Computed values

adsorbed Al(acac)(CH3)2 on rhodium (100), acac: acetylacetonate by detailed balance with unit sticking on rev-vdW-DF2 (remark: this method missed its lab check on binding energies) => log10 k_des (s⁻¹) at 200 °C -5.0, log10 k_des (s⁻¹) at 300 °C -0.6, log10 k_des (s⁻¹) at 400 °C 2.5